Computed values

| Crystal | Case | Functional | Remark | Log10 of the uptake rate on bare Si over that on SiO2 (400 °C) |
|---|---|---|---|---|
| bare Si(100), with buckled dimers (p(2×2)) versus amorphous SiO2 with 4.1 OH per nm² | initial uptake of BCl3 with no inhibitor, precursor at 10 Pa | transition-state theory on optB88-vdW//r2SCAN+rVV10 (no better than guessing on published processes) | r2SCAN+rVV10 missed its lab check on sticking probabilities; first steps on ideal surfaces, not a film's selectivity; one patch of a glass that a learned potential made; the slab has a lower form; this approach missed its lab check on selectivity; uptake on bare Si may be too high | 0.6 |